Compound; Symmetry; System; Method; Remark; Result
Li2MgSe4Si; I-4, #82; -; PET-MAD-S 1.6 (machine-learned potential); -; lowest optical phonon at the zone centre (negative if imaginary) 67.06 cm⁻¹
GaSnZn5; P4/mmm, #123; -; PET-OMAD-S (machine-learned potential); -; lowest optical phonon at the zone centre (negative if imaginary) 23.48 cm⁻¹
CGe2; I4_1/amd, #141; -; PET-OMat-S (machine-learned potential); -; volume 15.6 Å³ per atom
MoN2; P6_3/mmc, #194; +0.8% uniaxial deformation along [1-100]; LDA; -; "energy relative to the unstrained cell 0.899 meV/atom; uniaxial stress, positive in tension 3.854 GPa"
Cd2Rb2S4Sr; C2/m, #12; biaxially strained by +2% in the (001) plane; r2SCAN; -; static dielectric constant 10.4
NbP2Sb2Ti3; P3m1, #156; -1.5% uniaxial deformation along [0001]; r²SCAN+SOC; -; density of states within about 0.2 eV of the Fermi level 0.396 states/eV per atom
AuGaNi2; P4/mmm, #123; biaxially strained by -1.2% in the (001) plane; r2SCAN; -; "lattice constant a 3.758 Å; lattice constant c 3.628 Å; density 12.45 g/cm³; mean distance to the nearest neighbour 2.612 Å; shortest distance from Ga to its first shell of neighbours 2.612 Å; longest distance from Ga to its first shell of neighbours 2.657 Å"
LiMgO4V; Cmcm, #63; -; HSE06; without LO-TO splitting; highest zone-center phonon 945 cm⁻¹
AsGa2In2N3; Pmm2, #25; biaxially strained by +2.4% in the (010) plane; r2SCAN; -; volume 16.4 Å³ per atom
O5SSbScZn2; P1, #1; -; MACE-MPA-0 (machine-learned potential); -; volume 12.8 Å³ per atom
PbAu2ZnGa; P3m1; -; PBEsol; -; "density 11.50 g/cm³; mean distance to the nearest neighbour 2.660 Å; lattice constant a 4.273 Å; lattice constant c 6.726 Å; mean distance from the Pb site to its 6 nearest neighbours 2.983 Å"
cubic CaO3Si perovskite; Pm-3m, #221; +2% uniaxial deformation along [001]; DSH; -; calculated smallest direct gap 8.171 eV
F6K2MgZn; Fm-3m, #225; -; PBEsol; -; static dielectric constant 8.2
CoHf2V3; R-3m, #166; +2% uniaxial deformation along [11-20]; optPBE-vdW; -; calculated band gap 0.00 eV
ordered ZrSi0.75Ge1.25; Cm, #8; -; vdW-DF-cx; -; density of states within about 0.4 eV of the Fermi level 0.314 states/eV per atom
BaCaGe2Zn2; P-3m1, #164; -; HSEsol; -; lowest optical phonon at the zone centre (negative if imaginary) 65.00 cm⁻¹
SiZnZr2; P4/mmm, #123; -; PBEsol; -; resistivity times mean free path, ρλ (along c) 21.06 10⁻¹⁶ Ω m²
stannite Cu2HgSnSe4; I-42m; -; r²SCAN+SOC; -; formation energy -0.34 eV per atom
Zr2Nb2CN3; P4mm; -; PBEsol; -; volume 11.3 Å³ per atom
F6FeV; R-3, #148; biaxially strained by +2% in the (0001) plane; HSE06; doubtful: the cell's symmetry or starting geometry may have kept it from a lower structure; volume 14.2 Å³ per atom
Au2CuNiSn2; Immm, #71; +0.75% uniaxial deformation along [001]; AM05; -; density of states within about 0.2 eV of the Fermi level 0.436 states/eV per atom
Rh2ZnIn; P4/mmm; on the lattice of Rh2ZnAl; r2SCAN; without LO-TO splitting; highest zone-center phonon 262 cm⁻¹
CsSr2O6I; R-3; -; SevenNet-l3i5+D3(BJ) (machine-learned potential); -; "shear modulus (Hill average) 24.03 GPa; Young's modulus (Hill average) 62.67 GPa; elastic constant C11 107.4 GPa; elastic constant C12 51.53 GPa; elastic constant C13 20.32 GPa; elastic constant C33 89.49 GPa"
GeSiO4; Cmmm; -; PBEsol; without LO-TO splitting; highest zone-center phonon 871 cm⁻¹